Calculated properties

MoAlN2(11-20) (No. 156), 4.5 Å film; HSE; calculated band gap 0.00 eV
Au2Al(001) (No. 62), 17.7 Å film; HSE; DOS within ~0.2 eV of EF 0.245 states/eV per atom
Sr4PtAg (P4/mmm); r²SCAN; a-axis lattice constant 5.338 angstrom; c 7.631 angstrom
Rh3Al (No. 127), Pb_Al defect, 1 in 8; SOGGA; DOS within ~0.4 eV of EF 0.891 states/eV per atom
MoCu5 (No. 155); HISS; net spin moment 0.50 μB per atom
rock-salt ScAs (Fm-3m), (001) surface, 13.5 Å film; r²SCAN; work function φ 4.34 eV
ZrTi2Ni4Si4 (No. 71); r²SCAN; cell volume per atom 13.2 Å³/atom
Li2TaO3(010) (No. 12), 13.2 Å film; HSE; average nearest-neighbor distance ⟨dNN⟩ 1.963 angstrom; slab thickness between the outermost nuclei 11.87 angstrom; shortest interatomic distance d_min 1.882 angstrom
Pt6CuAgZn (Fmm2); GGA-PBEsol; cell volume per atom 14.6 Å³/atom
U4Co3PtSn2 (Amm2); GGA-PBEsol; average distance between Pt and its 9 nearest neighbours 2.869 angstrom
Rh3Ni3Cu2Al8 (No. 123), neutral Rh_Al defect (14-fold site), 32-atom cell; r²SCAN; DOS within ~0.4 eV of EF 0.415 states/eV per atom
YScInN3 (No. 59); PET-OMat-S (machine-learned potential); formation energy -1.13 eV/atom